Simulation summary

Formula & Space group & System & Method & Remark & Result \\
\hline
Fe2TeO6 & P42/mnm & (001) surface, 13.4 Å film & PBE+U & not the ground state; doubtful & density of states within about 0.2 eV of the Fermi level 0.222 states/eV per atom; spin polarisation near the Fermi level -2.98 % \\
Sn2S3Se & Imm2 & (110) surface plane, 5.2 Å film & HSE06@PBE & - & ionization energy 6.3 eV \\
titanium nitride & - & (110) surface plane, 4.5 Å film & PBE & - & density of states within about 0.2 eV of the Fermi level 0.543 states/eV per atom \\
SnGe4SiN8 & C2/m & neutral Si-on-Ge antisite (4-fold site), 28-atom cell, from the pure elements & SevenNet-l3i5 (machine-learned potential) & - & formation energy -1.5 eV \\